Simulation summary

We ran r²SCAN on the (111) surface plane of C (#227) (4.1 Å thick hydrogen-passivated film) and found that its EA is 0.65 eV.

We ran r²SCAN on a neutral H interstitial in L11 NiCu (R-3m) (32-atom cell) (remark: doubtful: the cells may be in different spin or electronic states, so their differences needn't come from the stated change) and found that its density of states N(E) averaged over approximately E_F ± 0.4 eV is 0.891 states/eV per atom.

When Sn substituting for Si (site 3 of 5) in Si5C (P-6m2) (1 in 30) is calculated with SCAN, the density of states N(E) averaged over approximately E_F ± 0.4 eV is 0.129 states/eV per atom.

We ran rSCAN on the niobium arsenide NbAs2 (#12) (remark: doubtful: it includes the strain energy of another functional's geometry) and found that its formation energy from the elements is -0.62 eV atom⁻¹.

When the (110) surface plane of MgZnHF3 (#63) (13.5-Å-thick slab) is calculated with PBE, the EA is 2.20 eV.

We ran PBE+D3(BJ) on Bi2Te2Se (R-3m) and found that its calculated highest occupied to lowest unoccupied eigenvalue gap is 0.042 eV.

When substitutional boron on the carbon site (B_C) in Zr2CSn MAX phase (sublattice concentration 1/8) is calculated with PBEsol (remark: doubtful: it includes the strain energy of another functional's geometry), the energy of substitution is 0.85 eV.

We ran r²SCAN on the (11-20) surface plane of potassium lutetium sulfide KLuS2 (#166) (8.0-Å-thick slab) and found that its surface energy γ is 0.73 J/m2.

We ran LDA on the (110) surface plane of Ti-Au compound TiAu4 (#87) (13.6-Å-thick slab) and found that its mean nearest-neighbour distance is 2.744 Å, its separation of the film's two opposite outermost atomic planes is 12.49 Å and its shortest interatomic contact is 2.673 Å.

When a 2D sheet of zinc bismuth selenide ZnBi2Se4 (#166) (layer count 1) is calculated with LDA+U, the ionization potential is 5.76 eV.

When LiAgTaNbO6 (#146) is calculated with SevenNet-l3i5 (machine-learned potential), the shear modulus (VRH average) is 34.61 GPa, the E_Hill is 92.07 GPa, the C11 is 153.8 GPa, the C12 is 59.46 GPa, the C13 is 54.84 GPa and the C33 is 166.7 GPa.

When a neutral vacant silicon site (Va_Si) in tungsten silicide WSi2 (#71) (Si-rich chemical potentials, 27 atoms per supercell, biaxial ε_∥ = -0.5% in (100)) is calculated with MACE-MPA-0 (machine-learned potential), the ΔE_f is 1.90 eV.